At the r2SCAN+rVV10 level, the reaction HfCl4 → HfCl3* + Cl* at a full inhibitor layer of butanoic acid (bound by nPrCOOH + OH* → C4H7O2* + H2O; 5.0 per nm²) on a-HfO2 (6.7 OH/nm²) (1.19 nm² periodic slab model) (remark: not checked against measurements; one patch of a glass that a learned potential made; the inhibitors move aside, over an unknown barrier; the top may be a constrained point on the way into the layer; the top of the way in, as none of the reaction's own was located) shows a transition-state energy (relative to the separated reactants) of 0.64 eV and a shift of the transition-state energy by the inhibitor (inhibited less uninhibited surface, each at its best site) of 2.91 eV. At the r2SCAN+rVV10 level, the reaction Hf(NMe2)4 → C8H23HfN4* + H* (by C-H scission, on the surface's metal atoms; Hf(NMe2)4 = tetrakis(dimethylamido)hafnium) at a full inhibitor layer of butanethiol (bound by BuSH → C4H9S* + ½ H2; 5.3 per nm²), less one molecule per cell, on W(110), with half a layer of O in threefold hollows (2×1) (1.70 nm² cell) (remark: not checked against measurements; the reference layer relaxed to a lower form) shows a transition-state energy (relative to the separated reactants) of 1.25 eV, an activation barrier (from the adsorbed state) of 1.91 eV and a shift of the transition-state energy by the inhibitor (inhibited less uninhibited surface, each at its best site) of 3.65 eV.